First-principles data

compound  symmetry  theory  remark  result
Y16Sc3Al5O36  P1  DFT-PBEsol  -  relative permittivity εr (electronic contribution, averaged over directions) 3.892; polarization-averaged long-wavelength refractive index 1.973
ordered ZnSi0.75Ge0.25O3  P-1  DFT-PBEsol  -  relative permittivity εr (electronic contribution, averaged over directions) 4.241; polarization-averaged long-wavelength refractive index 2.059
ordered CsRb0.5KLi0.5Bi  R3m  DFT-PBEsol  doubtful  relative permittivity εr (electronic contribution, averaged over directions) 8.212; polarization-averaged long-wavelength refractive index 2.866
RbLiBr2  Immm  DFT-PBEsol  -  relative permittivity εr (electronic contribution, averaged over directions) 2.815; polarization-averaged long-wavelength refractive index 1.678
Ag2Ga2GeO6  C2/m  DFT-PBEsol  doubtful  relative permittivity εr (electronic contribution, averaged over directions) 4.465; polarization-averaged long-wavelength refractive index 2.113
Ba2MgS2I2  I4/mmm  N12  -  relative permittivity εr (electronic contribution, averaged over directions) 4.697; polarization-averaged long-wavelength refractive index 2.167; ne − no 0.019
RbCaBrI2  P2_1/m  GAM  -  relative permittivity εr (electronic contribution, averaged over directions) 3.045; polarization-averaged long-wavelength refractive index 1.745
LaPbSbO6  P312  HLE16  -  relative permittivity εr (electronic contribution, averaged over directions) 4.453; polarization-averaged long-wavelength refractive index 2.110
ordered Sr0.5Ca0.5Mg2O3  C2/m  DFT-PBEsol  -  relative permittivity εr (electronic contribution, averaged over directions) 3.560; polarization-averaged long-wavelength refractive index 1.887
Li2TlAsSe3S  Cm  DFT-PBEsol  doubtful  relative permittivity εr (electronic contribution, averaged over directions) 9.038; polarization-averaged long-wavelength refractive index 3.006
HgPb2Br4  C2/m  SOGGA  -  relative permittivity εr (electronic contribution, averaged over directions) 5.054; polarization-averaged long-wavelength refractive index 2.248
HgAlBSnO6  R3  DFT-PBEsol  -  relative permittivity εr (electronic contribution, averaged over directions) 4.435; polarization-averaged long-wavelength refractive index 2.106